Computed values

formula; symmetry; system; method; result
TiO(SO4); C2/c; (001)-oriented surface, O termination above 3 O and, on the other side, O termination above Ti; r²SCAN; "mean surface energy 0.68 J/m²; filled surface states above valence top 0.61 eV; mean tensile surface stress averaged over directions 0.0 N/m"
zinc-blende ZnS; F-43m; substitutional iron on the zinc site; HSE; emission width at 300 K (electron capture at charge +1) 0.34 eV